With r2SCAN-D4//ωB97X-D3(BJ), we obtain for gas-phase OH⁺ formation via e⁻ + SiF2(OH) → SiF2 + OH⁺ + 2e⁻ (remark: not checked against measurements) a thermochemical threshold energy at 0 K of 16.63 eV.
With PBE0-D3(BJ)//ωB97X-D3(BJ), we obtain for the gas-phase ion-pair formation e⁻ + IrCp(CO)(NH3) → IrCp(CO)⁻ + NH3⁺ + e⁻ (remark: not checked against measurements) a thermochemical threshold energy at 0 K of 9.99 eV.
With r2SCAN-D4//ωB97X-D3(BJ), we obtain for the gas-phase dissociative ionization e⁻ + MnBr(CO)2 → Mn(CO)2 + Br⁺ + 2 e⁻ (remark: not checked against measurements) a thermochemical threshold energy at 0 K of 15.07 eV.
With PBE0-D3(BJ)//ωB97X-D3(BJ), we obtain for the gas-phase dissociative ionization e⁻ + TiCl3(OtBu) → TiCl3⁺ + OtBu + 2 e⁻ (remark: not checked against measurements) a thermochemical threshold energy at 0 K of 13.07 eV.
Calculations on the reaction GaCl2(PH3)(g) + e⁻ → GaCl(PH3)⁻(g) + Cl(g) with B2GP-PLYP-D3(BJ)//ωB97X-D3(BJ) (remark: not checked against measurements) yield a thermochemical threshold energy at 0 K of 2.18 eV.
With CCSD(T)//ωB97X-D3(BJ), we obtain for the reaction GaCl2(OH)(g) + e⁻ → GaCl(OH)⁻(g) + Cl(g) (remark: not checked against measurements) a thermochemical threshold energy at 0 K of 1.53 eV.
With CCSD(T)//ωB97X-D3(BJ), we obtain for the gas-phase dissociative ionization e⁻ + TiMe2 → TiMe + CH3⁺ + 2 e⁻ (remark: not checked against measurements) a thermochemical threshold energy at 0 K of 12.61 eV.
Calculations on the gas-phase ion-pair formation e⁻ + GaMe(NH2)2 → GaMe(NH2)⁺ + NH2⁻ + e⁻ with r2SCAN-D4//ωB97X-D3(BJ) (remark: not checked against measurements) yield a thermochemical threshold energy at 0 K of 9.49 eV.
With ωB97M-V//ωB97X-D3(BJ), we obtain for the gas-phase dissociative electron attachment e⁻ + SeCl(NEtMe) → Se(NEtMe) + Cl⁻ (remark: not checked against measurements) a thermochemical threshold energy at 0 K of -1.03 eV.
With ωB97M-V//ωB97X-D3(BJ), we obtain for the gas-phase ion-pair formation e⁻ + SnF4(SMe2) → SnF4⁻ + Me2S⁺ + e⁻ (remark: not checked against measurements) a thermochemical threshold energy at 0 K of 7.08 eV.
Calculations on the gas-phase dissociative ionization e⁻ + Hf(OMe)3(SMe) → Hf(OMe)3⁺ + SMe + 2 e⁻ with r2SCAN-D4//ωB97X-D3(BJ) (remark: not checked against measurements) yield a thermochemical threshold energy at 0 K of 9.75 eV.
With ωB97M-V//ωB97X-D3(BJ), we obtain for the gas-phase dissociative ionization e⁻ + Rh(NH2)(chd) → Rh(NH2)⁺ + chd + 2 e⁻ (chd: 1,3-cyclohexadiene) (remark: not checked against measurements) a thermochemical threshold energy at 0 K of 10.18 eV.
Calculations on the gas-phase dissociative ionization e⁻ + SnMe3(dmae) → SnMe3⁺ + dmae + 2 e⁻ (dmae: 2-dimethylaminoethoxo) with r2SCAN-D4//ωB97X-D3(BJ) (remark: not checked against measurements) yield a thermochemical threshold energy at 0 K of 9.57 eV.
Calculations on the gas-phase dissociative electron attachment e⁻ + InMe2Br → InMe2 + Br⁻ with r2SCAN-D4//ωB97X-D3(BJ) (remark: not checked against measurements) yield a thermochemical threshold energy at 0 K of 0.47 eV.
Calculations on the polar dissociation of an isolated SiBrI3 molecule to SiI3⁺ and Br⁻ by electron impact with r2SCAN-D4//ωB97X-D3(BJ) (remark: not checked against measurements) yield a thermochemical threshold energy at 0 K of 7.44 eV.
Calculations on the reaction GeFI3(g) + e⁻ → GeI3⁻(g) + F(g) with ωB97M-V//ωB97X-D3(BJ) (remark: not checked against measurements) yield a thermochemical threshold energy at 0 K of 0.96 eV.
Calculations on the gas-phase dissociative ionization e⁻ + Me2C=CH2 → CH3C(CH2)2 + H⁺ + 2 e⁻ (parent molecule: isobutene) with CCSD(T)//ωB97X-D3(BJ) yield a thermochemical threshold energy at 0 K of 17.39 eV.
Calculations on the reaction AlF3(py)(g) + e⁻ → AlF2(py)(g) + F⁻(g) (py: pyridine) with ωB97M-V//ωB97X-D3(BJ) (remark: not checked against measurements) yield a thermochemical threshold energy at 0 K of 3.88 eV.
With r2SCAN-D4//ωB97X-D3(BJ), we obtain for the gas-phase dissociative ionization e⁻ + WOCl2 → WCl2⁺ + O + 2 e⁻ (remark: not checked against measurements; a ground state's spin is unsure) a thermochemical threshold energy at 0 K of 15.75 eV.
With ωB97M-V//ωB97X-D3(BJ), we obtain for the reaction MgClBr(g) + e⁻ → MgBr⁻(g) + Cl(g) (remark: not checked against measurements) a thermochemical threshold energy at 0 K of 3.07 eV.
Calculations on the gas-phase ion-pair formation e⁻ + MoCl(OMe) → MoCl⁻ + OCH3⁺ (rearranged) + e⁻ with PBE0-D3(BJ)//ωB97X-D3(BJ) (remark: not checked against measurements; a ground state's spin is unsure) yield a thermochemical threshold energy at 0 K of 9.63 eV.
Calculations on the polar dissociation of an isolated TiH2 molecule to TiH⁺ and H⁻ by electron impact with r2SCAN-D4//ωB97X-D3(BJ) (remark: not checked against measurements) yield a thermochemical threshold energy at 0 K of 8.76 eV.
Calculations on the polar dissociation of an isolated RhOF molecule to RhF⁺ and O⁻ by electron impact with PBE0-D3(BJ)//ωB97X-D3(BJ) (remark: not checked against measurements) yield a thermochemical threshold energy at 0 K of 11.81 eV.
Calculations on the gas-phase dissociative electron attachment e⁻ + Rh(Me-amd)(C2H4)2 → Rh(Me-amd)(C2H4)⁻ + C2H4 (Me-amd: N,N'-dimethylacetamidinato) with ωB97M-V//ωB97X-D3(BJ) (remark: not checked against measurements) yield a thermochemical threshold energy at 0 K of 0.71 eV.